{"compound": "MgZnO2", "space_group": "Pmc21", "system": "interstitial Al, an ordered alloy", "method": "r2SCAN with HSE06 band edges", "remark": "a lower state may be missing; a further charge may be stable", "highest stable charge [e]": 3, "lowest stable charge [e]": 1}